Relaxed structures from a DFT study of the etch step *PH2 + *PH → *P + PH3(g) (PH3 forming from PH2 and a neighbouring PH; once the site has reacted with 3 HBr) on bare GaP(110)

They can include metastable forms, forms that only their symmetry keeps from distorting, and reference structures, such as a clean host or a free molecule. Many lattices were held, and may come from another functional. Learned potentials proposed many of the starting structures, and made any amorphous part.

A slab (3 Br, 30 Ga, 3 H and 30 P atoms), relaxed in r2SCAN+rVV10 with the first 24 atoms held:
66
Lattice="11.5331 0 0 0 10.8735 0 0 0 22.5" pbc="T T F"
P 1.923 1.507 6
P 5.767 1.509 6
P 9.61 1.507 6
P 1.922 6.945 6.001
P 5.767 6.945 6
P 9.611 6.945 6.001
Ga 0 0.376 6.609
Ga 3.845 0.375 6.609
Ga 7.688 0.375 6.609
Ga 0 5.812 6.609
Ga 3.845 5.813 6.609
Ga 7.689 5.813 6.609
Ga 1.923 2.694 8.055
Ga 5.767 2.695 8.055
Ga 9.611 2.694 8.055
P 0 4.058 8.123
P 3.844 4.06 8.124
P 7.689 4.06 8.124
Ga 1.922 8.131 8.055
Ga 5.767 8.131 8.055
Ga 9.611 8.131 8.055
P 0 9.496 8.125
P 3.844 9.496 8.125
P 7.689 9.496 8.125
P 1.923 1.35 10.021
P 5.771 1.361 10.046
P 9.613 1.366 10.043
Ga 3.832 5.476 10.029
P 1.907 6.832 10.043
P 9.612 6.791 10.012
Ga 11.524 10.857 10.05
Ga 0 5.424 10.066
Ga 7.689 5.427 10.059
P 5.772 6.822 10.058
Ga 3.848 10.853 10.09
Ga 7.705 10.865 10.07
Ga 1.885 2.782 11.882
Ga 5.767 2.809 11.895
P 7.685 9.447 11.946
Ga 9.64 2.656 12.027
P 3.819 4.106 11.955
P 7.728 4.058 12.008
P 11.505 4.096 11.989
Ga 9.612 8.024 12.018
P 11.518 9.447 11.952
P 3.853 9.487 12.013
Ga 1.935 8.085 12.075
Ga 5.754 8.078 12.095
Ga 11.393 0.283 13.483
Ga 3.802 5.847 13.527
Ga 7.714 5.832 13.54
P 1.898 1.323 13.759
Ga 0.014 5.567 13.861
Ga 8.294 10.552 13.866
P 5.4 1.639 13.95
Ga 3.763 10.772 13.962
P 9.609 1.52 14.147
P 5.759 6.901 14.139
P 9.64 6.94 14.081
P 1.894 6.952 14.105
H 6.558 1.303 14.688
H 4.888 2.618 14.829
H 1.75 2.139 14.907
Br 0.083 4.138 15.757
Br 7.58 9.719 15.874
Br 3.697 9.8 16.039

A slab (3 Br, 30 Ga, 3 H and 30 P atoms), relaxed in r2SCAN+rVV10 with the first 24 atoms held:
66
Lattice="11.5331 0 0 0 10.8735 0 0 0 22.5" pbc="T T F"
P 1.92 1.51 6
P 5.77 1.51 6
P 9.61 1.51 6
P 1.92 6.94 6
P 9.61 6.94 6
P 5.77 6.95 6
Ga 0 0.38 6.61
Ga 3.85 0.38 6.61
Ga 7.69 0.38 6.61
Ga 0 5.81 6.61
Ga 3.84 5.81 6.61
Ga 7.69 5.81 6.61
Ga 1.92 2.69 8.05
Ga 5.77 2.69 8.05
Ga 9.61 2.69 8.05
Ga 5.77 8.13 8.05
P 0 4.06 8.12
P 3.84 4.06 8.12
P 7.69 4.06 8.12
Ga 1.92 8.13 8.06
Ga 9.61 8.13 8.06
P 0 9.5 8.12
P 3.84 9.5 8.12
P 7.69 9.5 8.12
P 1.926 1.354 10.022
P 5.765 1.358 10.035
P 9.608 1.366 10.034
Ga 0.004 5.43 10.048
Ga 3.843 5.463 10.05
P 1.913 6.825 10.04
P 9.607 6.791 10.021
Ga 11.524 10.868 10.039
Ga 7.678 5.428 10.055
P 5.772 6.829 10.055
Ga 3.847 10.845 10.086
Ga 7.698 10.864 10.072
Ga 1.956 2.785 11.886
Ga 5.738 2.8 11.891
P 11.518 9.456 11.931
Ga 9.608 2.653 12.011
P 11.516 4.047 11.971
P 7.707 4.055 11.999
P 3.835 4.153 11.991
Ga 9.591 8.071 12.002
P 3.848 9.472 12.006
P 7.662 9.469 11.969
Ga 5.739 8.047 12.121
Ga 1.935 8.084 12.062
Ga 11.421 0.284 13.463
Ga 0.01 5.82 13.484
Ga 7.648 5.824 13.533
P 1.921 1.319 13.761
P 5.45 1.575 13.91
Ga 3.79 5.616 13.895
Ga 8.299 10.574 13.888
Ga 3.789 10.758 13.954
P 9.645 1.536 14.128
P 9.608 6.93 14.068
P 1.88 6.971 14.097
P 5.739 6.91 14.153
H 6.638 1.174 14.563
H 1.808 2.123 14.918
H 5.002 2.541 14.854
Br 3.601 4.245 15.852
Br 7.713 9.691 15.913
Br 3.728 9.752 16.014

A slab (3 Br, 30 Ga, 3 H and 30 P atoms), relaxed in r2SCAN+rVV10 with the first 24 atoms held:
66
Lattice="11.5331 0 0 0 10.8735 0 0 0 22.5" pbc="T T F"
P 1.923 1.507 6
P 5.767 1.509 6
P 9.61 1.507 6
P 1.922 6.945 6.001
P 5.767 6.945 6
P 9.611 6.945 6.001
Ga 0 0.376 6.609
Ga 3.845 0.375 6.609
Ga 7.688 0.375 6.609
Ga 0 5.812 6.609
Ga 3.845 5.813 6.609
Ga 7.689 5.813 6.609
Ga 1.923 2.694 8.055
Ga 5.767 2.695 8.055
Ga 9.611 2.694 8.055
P 0 4.058 8.123
P 3.844 4.06 8.124
P 7.689 4.06 8.124
Ga 1.922 8.131 8.055
Ga 5.767 8.131 8.055
Ga 9.611 8.131 8.055
P 0 9.496 8.125
P 3.844 9.496 8.125
P 7.689 9.496 8.125
P 1.918 1.339 10.017
P 5.77 1.339 10.035
P 9.621 1.35 10.024
Ga 0.001 5.44 10.042
Ga 7.687 5.446 10.04
Ga 3.833 5.487 10.021
P 9.612 6.813 10.032
P 1.908 6.845 10.059
P 5.772 6.84 10.062
Ga 3.841 10.841 10.094
Ga 11.527 10.831 10.086
Ga 7.712 10.855 10.074
Ga 1.901 2.732 11.901
Ga 5.769 2.792 11.871
P 7.725 4.037 11.94
P 11.498 4.035 11.944
P 3.819 4.077 11.912
Ga 9.61 2.6 12.016
Ga 9.637 8.093 12.029
P 3.85 9.494 12.037
P 7.692 9.485 11.991
P 11.521 9.523 12.032
Ga 1.901 8.134 12.087
Ga 5.763 8.101 12.104
Ga 3.822 5.805 13.463
Ga 7.687 5.78 13.468
Ga 11.522 5.785 13.467
P 1.876 1.328 13.786
Ga 11.414 0.082 13.939
P 5.411 1.656 13.939
Ga 8.305 10.629 13.914
Ga 3.755 10.805 13.98
P 9.619 1.588 14.114
P 1.906 6.896 14.115
P 5.759 6.867 14.124
P 9.603 6.903 14.084
H 6.58 1.35 14.671
H 4.904 2.656 14.798
H 1.902 2.162 14.929
Br 7.565 9.68 15.851
Br 11.508 9.683 15.878
Br 3.825 9.754 16.015

A slab (3 Br, 30 Ga, 3 H and 30 P atoms), relaxed in r2SCAN+rVV10 with the first 24 atoms held:
66
Lattice="11.5331 0 0 0 10.8735 0 0 0 22.5" pbc="T T F"
P 1.923 1.507 6
P 5.767 1.509 6
P 9.61 1.507 6
P 1.922 6.945 6.001
P 5.767 6.945 6
P 9.611 6.945 6.001
Ga 0 0.376 6.609
Ga 3.845 0.375 6.609
Ga 7.688 0.375 6.609
Ga 0 5.812 6.609
Ga 3.845 5.813 6.609
Ga 7.689 5.813 6.609
Ga 1.923 2.694 8.055
Ga 5.767 2.695 8.055
Ga 9.611 2.694 8.055
P 0 4.058 8.123
P 3.844 4.06 8.124
P 7.689 4.06 8.124
Ga 1.922 8.131 8.055
Ga 5.767 8.131 8.055
Ga 9.611 8.131 8.055
P 0 9.496 8.125
P 3.844 9.496 8.125
P 7.689 9.496 8.125
P 1.925 1.351 10.025
P 9.613 1.363 10.039
Ga 0.008 5.429 10.045
Ga 3.839 5.483 10.026
P 1.911 6.837 10.047
P 9.613 6.779 10.01
Ga 11.529 10.858 10.049
P 5.766 1.361 10.053
Ga 7.675 5.432 10.058
P 5.77 6.842 10.062
Ga 3.847 10.845 10.096
Ga 7.701 10.861 10.08
Ga 1.945 2.788 11.883
Ga 5.714 2.842 11.892
P 3.817 4.167 11.937
P 0.003 9.44 11.948
Ga 9.601 2.651 12.015
P 11.507 4.049 11.97
P 7.703 4.062 12.005
Ga 9.624 8.041 11.994
P 7.717 9.43 11.955
P 3.85 9.498 12.042
Ga 1.961 8.068 12.099
Ga 5.756 8.072 12.129
H 6.458 0.438 13.391
Ga 11.378 0.279 13.465
Ga 0.031 5.808 13.5
Ga 7.667 5.834 13.54
P 1.854 1.349 13.773
P 5.526 1.43 13.803
Ga 3.844 5.574 13.849
Ga 8.279 10.568 13.897
Ga 3.697 10.796 14.002
P 9.611 1.537 14.134
P 1.924 6.914 14.131
P 5.75 6.915 14.148
P 9.632 6.93 14.077
H 1.703 2.145 14.927
H 6.132 1.851 15.001
Br 3.929 3.895 15.567
Br 7.652 9.715 15.921
Br 3.662 9.78 16.054

A slab (3 Br, 30 Ga, 3 H and 30 P atoms), relaxed in r2SCAN+rVV10 with the first 24 atoms held:
66
Lattice="11.5331 0 0 0 10.8735 0 0 0 22.5" pbc="T T F"
P 1.923 1.507 6
P 5.767 1.509 6
P 9.61 1.507 6
P 1.922 6.945 6.001
P 5.767 6.945 6
P 9.611 6.945 6.001
Ga 0 0.376 6.609
Ga 3.845 0.375 6.609
Ga 7.688 0.375 6.609
Ga 0 5.812 6.609
Ga 3.845 5.813 6.609
Ga 7.689 5.813 6.609
Ga 1.923 2.694 8.055
Ga 5.767 2.695 8.055
Ga 9.611 2.694 8.055
P 0 4.058 8.123
P 3.844 4.06 8.124
P 7.689 4.06 8.124
Ga 1.922 8.131 8.055
Ga 5.767 8.131 8.055
Ga 9.611 8.131 8.055
P 0 9.496 8.125
P 3.844 9.496 8.125
P 7.689 9.496 8.125
P 1.917 1.367 10.038
P 9.615 1.369 10.031
Ga 7.684 5.45 10.04
P 1.91 6.798 10.017
P 9.622 6.794 10.02
Ga 11.532 10.862 10.049
P 5.763 1.351 10.065
Ga 0.004 5.407 10.057
Ga 3.839 5.438 10.066
P 5.761 6.828 10.06
Ga 3.821 10.862 10.074
Ga 7.71 10.867 10.073
Ga 5.734 2.862 11.868
Ga 1.943 2.66 12.02
Ga 9.613 2.666 12.001
P 0.009 4.029 11.98
P 3.794 4.124 12.012
P 7.72 4.082 11.973
Ga 1.913 8.056 12.015
Ga 9.616 8.074 12.004
P 3.847 9.456 11.962
P 7.684 9.458 11.956
P 11.527 9.485 11.965
Ga 5.763 8.052 12.127
Ga 11.515 0.387 13.474
Ga 0.022 5.806 13.485
Ga 7.672 5.839 13.526
Ga 3.823 5.616 13.889
Ga 3.156 10.547 13.87
Ga 8.364 10.558 13.859
P 1.861 1.526 14.114
P 9.628 1.555 14.097
P 5.776 1.853 14.115
P 5.763 6.918 14.146
P 9.63 6.931 14.072
P 1.901 6.966 14.072
H 6.049 0.476 14.294
H 4.602 2.012 14.878
H 6.744 2.421 14.963
Br 3.81 4.273 15.86
Br 3.906 9.731 15.872
Br 7.767 9.691 15.894

A slab (3 Br, 30 Ga and 29 P atoms), relaxed in r2SCAN+rVV10 with the first 24 atoms held:
62
Lattice="11.5331 0 0 0 10.8735 0 0 0 22.5" pbc="T T F"
P 1.923 1.507 6
P 5.767 1.509 6
P 9.61 1.507 6
P 1.922 6.945 6.001
P 5.767 6.945 6
P 9.611 6.945 6.001
Ga 0 0.376 6.609
Ga 3.845 0.375 6.609
Ga 7.688 0.375 6.609
Ga 0 5.812 6.609
Ga 3.845 5.813 6.609
Ga 7.689 5.813 6.609
Ga 1.923 2.694 8.055
Ga 5.767 2.695 8.055
Ga 9.611 2.694 8.055
P 0 4.058 8.123
P 3.844 4.06 8.124
P 7.689 4.06 8.124
Ga 1.922 8.131 8.055
Ga 5.767 8.131 8.055
Ga 9.611 8.131 8.055
P 0 9.496 8.125
P 3.844 9.496 8.125
P 7.689 9.496 8.125
Ga 3.828 0 10.039
P 5.774 1.345 10.027
P 9.62 1.379 10.04
P 1.909 6.815 10.035
P 9.618 6.804 10.039
P 1.915 1.377 10.053
Ga 0.003 5.419 10.061
Ga 3.832 5.449 10.063
Ga 7.687 5.442 10.056
P 5.764 6.825 10.055
Ga 7.724 10.86 10.075
Ga 11.53 10.86 10.057
Ga 5.725 2.887 11.78
P 3.859 9.42 11.918
Ga 1.93 2.72 12.021
Ga 9.613 2.658 12.035
P 3.802 4.139 12.011
P 7.711 4.071 12.009
P 11.524 4.056 11.997
Ga 9.613 8.094 12.035
P 0.003 9.482 11.973
P 7.704 9.492 11.976
Ga 1.905 8.059 12.063
Ga 5.821 8.067 12.105
Ga 3.465 0.198 13.411
Ga 11.509 0.362 13.49
Ga 0.024 5.821 13.534
Ga 7.664 5.843 13.554
Br 5.682 1.376 13.889
Ga 3.85 5.59 13.921
Ga 8.089 10.753 13.892
P 1.853 1.56 14.148
P 9.644 1.555 14.119
P 9.622 6.942 14.099
P 1.93 6.956 14.111
P 5.753 6.951 14.132
Br 3.913 4.148 15.78
Br 7.562 9.783 15.904

A slab (3 Br, 30 Ga and 29 P atoms), relaxed in r2SCAN+rVV10 with the first 24 atoms held:
62
Lattice="11.5331 0 0 0 10.8735 0 0 0 22.5" pbc="T T F"
P 1.923 1.507 6
P 5.767 1.509 6
P 9.61 1.507 6
P 1.922 6.945 6.001
P 5.767 6.945 6
P 9.611 6.945 6.001
Ga 0 0.376 6.609
Ga 3.845 0.375 6.609
Ga 7.688 0.375 6.609
Ga 0 5.812 6.609
Ga 3.844 5.813 6.609
Ga 7.689 5.813 6.609
Ga 1.923 2.694 8.054
Ga 5.767 2.695 8.055
Ga 9.61 2.694 8.054
P 0 4.058 8.123
P 3.844 4.06 8.124
P 7.689 4.06 8.124
Ga 1.922 8.131 8.055
Ga 5.767 8.131 8.055
Ga 9.611 8.131 8.055
P 0 9.496 8.125
P 3.844 9.496 8.125
P 7.689 9.496 8.125
Ga 7.706 0.005 10.035
P 5.755 1.344 10.028
P 1.914 1.381 10.049
P 9.619 1.378 10.048
Ga 7.689 5.46 10.044
P 1.914 6.813 10.039
P 9.624 6.808 10.037
Ga 0.009 5.417 10.064
Ga 3.833 5.437 10.07
P 5.756 6.827 10.056
Ga 0.006 10.86 10.058
Ga 3.805 10.855 10.077
Ga 5.737 2.891 11.778
P 7.664 9.426 11.906
Ga 9.627 2.715 12.015
P 0.024 4.054 11.999
P 3.807 4.128 12.024
P 7.715 4.092 11.986
Ga 9.632 8.093 12.037
P 0.005 9.479 11.974
P 3.819 9.491 11.99
Ga 1.953 2.666 12.05
Ga 1.926 8.06 12.068
Ga 5.698 8.067 12.108
Ga 8.027 0.215 13.391
Ga 0.022 0.362 13.485
Ga 0.027 5.821 13.534
Ga 7.659 5.85 13.538
Br 5.877 1.408 13.906
Ga 3.859 5.591 13.932
Ga 3.393 10.732 13.914
P 1.866 1.554 14.139
P 9.661 1.553 14.131
P 1.926 6.945 14.119
P 9.616 6.946 14.097
P 5.769 6.963 14.141
Br 3.973 4.101 15.75
Br 3.997 9.762 15.902

A slab (3 Br, 30 Ga and 29 P atoms), relaxed in r2SCAN+rVV10 with the first 24 atoms held:
62
Lattice="11.5331 0 0 0 10.8735 0 0 0 22.5" pbc="T T F"
P 1.923 1.507 6
P 5.767 1.509 6
P 9.61 1.507 6
P 1.922 6.945 6.001
P 5.767 6.945 6
P 9.611 6.945 6.001
Ga 0 0.376 6.609
Ga 3.845 0.375 6.609
Ga 7.688 0.375 6.609
Ga 0 5.812 6.609
Ga 3.845 5.813 6.609
Ga 7.689 5.813 6.609
Ga 1.923 2.694 8.055
Ga 5.767 2.695 8.055
Ga 9.611 2.694 8.055
P 0 4.058 8.123
P 3.844 4.06 8.124
P 7.689 4.06 8.124
Ga 1.922 8.131 8.055
Ga 5.767 8.131 8.055
Ga 9.611 8.131 8.055
P 0 9.496 8.125
P 3.844 9.496 8.125
P 7.689 9.496 8.125
P 5.765 1.327 10.018
P 1.916 1.358 10.032
P 9.614 1.359 10.032
Ga 0 5.438 10.04
Ga 3.84 5.462 10.04
Ga 7.691 5.461 10.039
P 1.913 6.829 10.048
P 9.619 6.828 10.047
P 5.766 6.841 10.07
Ga 3.818 10.847 10.076
Ga 7.713 10.847 10.078
Ga 11.531 10.848 10.07
Ga 5.765 2.825 11.798
P -0.001 4.026 11.924
Ga 1.914 2.65 12.009
Ga 9.618 2.65 12.01
P 3.809 4.062 11.957
P 7.722 4.06 11.954
P 3.839 9.502 12.004
P 7.69 9.502 12.004
P 11.531 9.514 12.029
Ga 1.918 8.116 12.06
Ga 5.764 8.125 12.109
Ga 9.611 8.117 12.057
Ga -0.001 0.429 13.547
Ga 3.837 5.803 13.503
Ga 7.685 5.805 13.491
Ga 11.527 5.755 13.457
Br 5.767 1.458 13.919
Ga 3.463 10.814 13.899
Ga 8.068 10.816 13.898
P 1.895 1.603 14.11
P 9.636 1.604 14.11
P 1.895 6.899 14.096
P 5.763 6.901 14.137
P 9.627 6.9 14.092
Br 3.817 9.721 15.886
Br 7.714 9.721 15.884

A slab (3 Br, 30 Ga and 29 P atoms), relaxed in r2SCAN+rVV10 with the first 24 atoms held:
62
Lattice="11.5331 0 0 0 10.8735 0 0 0 22.5" pbc="T T F"
P 1.923 1.507 6
P 5.767 1.509 6
P 9.61 1.507 6
P 1.922 6.945 6.001
P 5.767 6.945 6
P 9.611 6.945 6.001
Ga 0 0.376 6.609
Ga 3.845 0.375 6.609
Ga 7.688 0.375 6.609
Ga 0 5.812 6.609
Ga 3.845 5.813 6.609
Ga 7.689 5.813 6.609
Ga 1.923 2.694 8.055
Ga 5.767 2.695 8.055
Ga 9.611 2.694 8.055
P 0 4.058 8.123
P 3.844 4.06 8.124
P 7.689 4.06 8.124
Ga 1.922 8.131 8.055
Ga 5.767 8.131 8.055
Ga 9.611 8.131 8.055
P 0 9.496 8.125
P 3.844 9.496 8.125
P 7.689 9.496 8.125
P 5.767 1.308 10.036
P 1.912 1.364 10.033
P 9.628 1.364 10.028
Ga 3.831 5.469 10.047
Ga 7.685 5.466 10.044
P 1.907 6.828 10.043
P 9.622 6.812 10.037
Ga 0.006 5.423 10.056
P 5.761 6.846 10.071
Ga 0.006 10.841 10.068
Ga 3.797 10.843 10.083
Ga 7.739 10.851 10.079
Ga 5.727 3.027 11.569
Ga 1.927 2.657 12.01
Ga 9.625 2.654 11.999
P 0.005 4.038 11.958
P 3.781 4.128 11.984
P 7.723 4.072 12
Ga 9.618 8.088 12.042
P 0.008 9.479 12.002
P 3.845 9.489 12.002
P 7.687 9.49 11.986
Ga 1.934 8.056 12.091
Ga 5.763 8.089 12.142
Ga 11.53 0.409 13.485
Ga 0.041 5.783 13.504
Ga 7.667 5.849 13.548
Ga 3.893 5.56 13.908
Ga 3.279 10.707 13.896
Ga 8.279 10.674 13.886
P 1.86 1.594 14.118
P 9.647 1.599 14.103
P 1.943 6.894 14.122
P 9.644 6.911 14.088
P 5.768 6.946 14.151
Br 4.152 3.938 15.602
Br 7.728 9.775 15.899
Br 3.998 9.868 15.879
